Calculated properties

1. Mo native oxide, modeled as a-MoO3 with 4.1 OH/nm², reaction O-H* + MoO2Cl2 → O-MoO2Cl* + HCl at a full inhibitor layer of pyridine (bound by pyridine → C5H4N* + H*; 2.0 per nm²), less one molecule per cell,, 1.46 nm² cell, gas at 10 Pa: transition-state theory on optB88-vdW//r2SCAN+rVV10 (remark: not checked against measurements; a lower path may exist; from a constrained structure, not a true saddle; one patch of a glass that a learned potential made; the constraint may raise the top; with estimated vibrations) lg of the reactive collision probability at the surface at 400 °C -4.4